Calculated properties

C15 ZrV2 [Fd-3m] by SCAN → DOS near EF (about ±0.2 eV) 1.809 states/eV per atom
NiCdZn2 [P4/mmm] by revTPSS → DOS near EF (about ±0.2 eV) 0.386 states/eV per atom
hcp Ni [P63/mmc] by DFT-LDA → DOS near EF (about ±0.2 eV) 1.898 states/eV per atom, spin polarization near EF -82.91 %, largest local magnetic moment (spin contribution) 0.624 μB, structural energy difference ΔE relative to the fcc phase 27.88 meV atom⁻¹ [measured: Ni (fcc, Fm-3m): ordered moment = 0.6 μB (for Ni, 0 K, neutron diffraction)]
TiAl3 (titanium trialuminide) [I4/mmm], using the CuAl3 cell parameters by PBE+SOC → DOS near EF (about ±0.2 eV) 0.648 states/eV per atom, mean Fermi speed 3.354 10⁵ m/s
LaYP2 [P4/mmm] by vdW-DF-cx → DOS near EF (about ±0.2 eV) 0.091 states/eV per atom
TiNbN2 [P4/mmm], +1% uniaxial deformation along [110] by DFT (PBEsol) → DOS near EF (about ±0.2 eV) 0.454 states/eV per atom, mean Fermi speed 8.063 10⁵ m/s
InTaSe4 [Cmmm], on the lattice of BiTaSe4 by r2SCAN+SOC → DOS near EF (about ±0.2 eV) 0.183 states/eV per atom
ordered Ta0.5Nb0.5As [Pmm2] by DFT (PBEsol) → DOS near EF (about ±0.2 eV) 0.167 states/eV per atom
TiWCoAl5 [P4/mmm] by RPBE → DOS near EF (about ±0.2 eV) 0.708 states/eV per atom
D0a NbNi3, (001)-plane biaxial strain: -3%, cell clamped out of plane by DFT (PBE) → DOS near EF (about ±0.2 eV) 0.616 states/eV per atom, E(ε) − E(0) 37.56 meV atom⁻¹, half-trace of the in-plane stress tensor (compression negative) -16.89 GPa
WSnSe4 [P-6m2], biaxially strained by +1.2% in the (0001) plane by rev-vdW-DF2 → DOS near EF (about ±0.2 eV) 0.302 states/eV per atom, half-trace of the in-plane stress tensor (compression negative) 1.364 GPa
ordered PdGe0.5Si0.5 [P4/mmm] by DFT-LDA → DOS near EF (about ±0.2 eV) 0.438 states/eV per atom, mean Fermi speed 7.564 10⁵ m/s